Task: estimate the GGA-PBEsol result for the (100) surface of Sc4GeO8 in C2/m (5.0 Å film).
Answer: electron affinity 3.30 eV

Q: What does HSE03 give for Ga4BNP4(010) surface in Cm (t_film = 7.2 Å)?
A: The electron affinity is 3.92 eV.

Task: estimate the HSE result for InAu2Sb in P4/mmm.
Answer: calculated band gap 0.00 eV

Task: estimate the PBEsol+D3(BJ)-ATM result for a sheet of Sb2S2Te in R3m (2 layers).
Answer: calculated smallest direct gap 0.466 eV

Task: estimate the SevenNet-0 (machine-learned potential) result for a neutral Al-on-Ba antisite (14-fold site) in Ba4SrGaAl5 in P-6m2 (44-atom cell, from the pure elements).
Answer: defect formation energy 0.77 eV

Task: estimate the r2SCAN+SOC result for Zr4Mo4Si3Ge in Pm (remark: doubtful: it includes the strain energy of another functional's geometry).
Answer: energy of formation -0.74 eV/atom

Task: estimate the r²SCAN result for Hg replacing Zn in Ba2ZnAl2 in C2/m (1 out of 7).
Answer: lattice constant a 8.356 Å, lattice constant b 10.46 Å, lattice constant c 4.365 Å, mean distance from the doped site to its 4 nearest neighbours 2.660 Å and change in volume per atom 0.558 %

Task: estimate the SOGGA result for CaScAu4Al2 in R-3m.
Answer: density of states within about 0.4 eV of the Fermi level 0.403 states/eV per atom

Task: estimate the HSE result for AuCuTeSe3 in P2_1/m (remark: doubtful).
Answer: calculated widest gap near the Fermi level 0.399 eV and calculated gap between filled and empty levels 0.399 eV

Q: What does r2SCAN+rVV10 give for an atomically thin sheet of CoAlCl6 in C2 (layer count 1)?
A: The cleavage energy is 0.21 J/m2.

Task: estimate the TASK result for Au replacing Mg in MgBeZn2O4 in I-42m (1 out of 4).
Answer: reflectance at 589 nm 7.582 %, refractive index at 589 nm 1.702, extinction coefficient at 589 nm 0.256, refractive index at 193 nm 1.880 and extinction coefficient at 193 nm 0.322

Task: estimate the r²SCAN result for MgYSn2(100) surface in I4/mmm (t_film = 4.5 Å) (remark: doubtful).
Answer: density of states within about 0.2 eV of the Fermi level 0.976 states/eV per atom

Q: What does GGA-PBEsol give for a (110) film of Ir2ZnAl (about 13 Å thick, with Co for the outermost Ir)?
A: The work function is 4.80 eV.

Task: estimate the r²SCAN result for Be2Ag4SiGeTe8 in Amm2 (remark: doubtful: it includes the strain energy of another functional's geometry).
Answer: energy of mixing from BeAg2SiTe4 and BeAg2GeTe4 in the I-42m structure 1.036 meV/atom

Q: What does GGA-PBEsol give for Hf replacing Dy in DyCu2In in Fm-3m (1 out of 8)?
A: The lattice constant a is 6.509 Å, the mean distance from the doped site to its 8 nearest neighbours is 2.693 Å and the change in volume per atom is -1.147 %.

Task: estimate the r²SCAN result for the neutral N interstitial in CaNiCuSi2 in I-4m2 (supercell of 25 atoms).
Answer: largest shift of a host atom 0.467 Å